DFT results

Q: What does LAK on r²SCAN geometries give for interstitial H (charge 0; as H on metal; nearest metals Zn at 1.7 Å, In at 2.2 Å, Zn at 2.5 Å, Ga at 2.8 Å and In at 3.1 Å) in a-InGaZnO$_4$ (low density, 5.24 g/cc) (remark: not checked against measurements; a learned potential made the glass; the structure isn't a minimum in HSE06; this form is never the stable one in HSE06)?
A: The rms width of the whole ESR spectrum from In, Ga and H hyperfine coupling is 17.3 mT, the rms EPR linewidth ΔB$_{rms}$ (whole pattern, In, Ga and H hyperfine structure, top-contributing nucleus left out) is 12.1 mT and the spin participation number divided by the number of atoms in the cell (N ≈ 170) is 0.048.